Simulation summary

[one-shot HSE06 on r2SCAN+rVV10 orbitals and geometries] freestanding (101)-oriented tetragonal ZrO2 (P42/nmc) thin film with a thickness of 5 cation layers, indices referred to a 3.6 × 3.6 × 5.2 Å cell, 1 O adsorbed as peroxide per 45 Å² surface cell on each side (remark: this method missed its lab check; the k-mesh can miss a band edge): ionisation energy (from the bulk band edge, mean of both faces) = 8.91 eV
[one-shot HSE06 on r2SCAN+rVV10 orbitals and geometries] freestanding (112)-oriented tetragonal HfO2 (P42/nmc) thin film with a thickness of 8 cation layers, indexed with a = 3.6 Å, b = 3.6 Å, c = 5.2 Å, no adsorbates (remark: this method missed its lab check; it may have no barrier to the lower form; only metastable; the k-mesh can miss a band edge): ionisation energy (from the bulk band edge, face with the higher vacuum level) = 6.99 eV, ionisation energy (from the bulk band edge, face with the lower vacuum level) = 6.96 eV